Computed values

| compound | system | method | remark | electromechanical coupling kt² [%] |
|---|---|---|---|---|
| wurtzite Al0.67Sc0.33N with P on 8.33% of the anion sites | stress-free, one quasi-random Al32Sc16P4N44 cell | PBEsol | the same calculation in r2SCAN+rVV10 missed its lab check | 11.9 |
| w-AlN:Gd with Gd at 16.7% of cation sites | (0001) film at -1% biaxial strain, one quasi-random Al40Gd8N48 cell | LDA | the same calculation in r2SCAN+rVV10 missed its lab check | 7.0 |